GaN, vacancy–iron complex (V_Ga–Fe_Ga), charge -3, spin 5/2, about C1 symmetry, nucleus: Ga with 4 N at 1.86 to 1.98 Å, 3.13 Å from the atom with the most spin by HSE06 -> ⁶⁹Ga quadrupole coupling constant -26.2 MHz, η_EFG 0.27, integrated spin magnetization in the atom's Voronoi volume 0.021 electrons, net s-electron spin within the atom's projector augmented-wave sphere 0.005 electrons, p-orbital spin population in the atom's PAW sphere 0.009 electrons, d-projected spin magnetization within the atom's PAW sphere 0.008 electrons